First-principles data

| Formula | Symmetry | System | Functional | q<sub>max</sub> (stable charge states) [e] | Lowest charge state that is stable [e] |
|---|---|---|---|---|---|
| In3AlAs4 | P-43m | Ta on In's site, an ordered alloy | HSE06 | 2 | 0.00 |